Simulation summary

* rhombohedral perovskite LaAlO₃, defect pair of a lanthanum vacancy and an oxygen vacancy, in its lowest form at each charge: DFT-HSE06 (remark: rough, as the host's stress is far from linear; the supercell may bias an open shell's anisotropy; it may have changed its form; a charge isn't stable at this strain; not checked against measurements) (0/-1) charge transition level above the VBM at +1% strain under uniaxial stress along [100], most favorable defect orientation 0.482 eV
* beta-Si3N4 (P63/m), vacancy of N, in its lowest form at each charge: DFT-HSE06 (remark: the supercell may bias an open shell's anisotropy; its two charges lie on unlike sites or axes; it may have changed its form; not checked against measurements) (0/-1) charge transition level above the VBM at +1% strain under uniaxial stress along [100], most favorable defect orientation 3.101 eV